formula, space group, case, theory, result, experiment
Na4H3F (110), P4/mmm, 4.7 Å film, PBEsol, electron affinity (EA) 1.0 eV, -
BiScLi2S4, C2/m, -, MACE-MPA-0 (machine-learned potential), atomic volume 20 Å^3/atom, -
InGa2Al2As5, Cm, "(010) surface, 6.2 Å film", HSE06@PBE, computed VBM–CBM gap 1.0 eV, -
tetragonal GeO2 (001), -, 5.8 Å film, r2SCAN, computed VBM–CBM gap 3.0 eV, "bulk GeO2 (rutile, P42/mnm): band gap = 4.68 eV"
WTaN2, Pmm2, "O(N) defect (site 2 of 6), 16.7% O", PBEsol, electronic density of states near the Fermi level (within about 0.4 eV) 0.451 states/eV per atom, -
Sb2S3, Pnma, "sheet, 1 layer", PET-MAD-S 1.6+D3(BJ) (machine-learned potential), cleavage energy E_cl 0.5 J m⁻², -
SiGe, P-6m2, "(0001) surface, 6.5 Å film, hydrogen-capped", r2SCAN, slab thickness between the outermost non-H nuclei 3.922 Å; shortest distance between non-H atoms 2.362 Å, -
Zr2AlN, P63/mmc, "(10-10) surface, 14.0 Å film", AM05, workfunction 3.2 eV, -
ferroelectric NbLiO3, -, -, PBE, E_f -2.6 eV atom⁻¹, "formation enthalpy = -1365.2 kJ/mol (hexagonal, 298 K)"
ordered ZnS0.6Se0.4, Cm, "Vac(S)^0 defect (site 2 of 3), 30-atom cell, from the pure elements", r2SCAN, energy of formation 4.2 eV, -
Ag3PS4, Pmn21, "(100) surface, 3.8 Å film", r2SCAN, specific surface energy 0.4 J m⁻², -
Ge2TiSiN4O2, P1, "C(N) defect (site 2 of 4), 12.5% C", PBEsol, computed largest gap near E_F 1.460 eV; computed electronic gap between occupied and empty levels 0.851 eV, -
NbTaSc2N4 (11-20), P-6m2, 7.7 Å film, PBE, average nearest-neighbor distance ⟨d_NN⟩ 2.103 Å; slab thickness d between the centres of the outermost atoms 6.165 Å; shortest interatomic distance 1.966 Å, -
BiSbS3, C2/m, "sheet, 2 layers", LDA, electron affinity (EA) 5.2 eV, -
Ag2Mg, Immm, -, PET-OMAD-S (machine-learned potential), G_Hill 25.23 GPa; Hill Young's modulus E_H 68.65 GPa; Hill-averaged Poisson ratio 0.360; longitudinal wave velocity of the polycrystalline aggregate 3.866 km s⁻¹; polycrystalline transverse sound velocity 1.807 km s⁻¹; θ_D from elastic constants 234.7 K, -
Sn2MgO3, P21/m, "Vac(O)^0 defect (next to 4 Sn), 24-atom cell", PBE+D3(BJ), average nearest-neighbor outward relaxation at the defect site -0.075 Å; largest displacement magnitude among host-lattice atoms 0.293 Å, -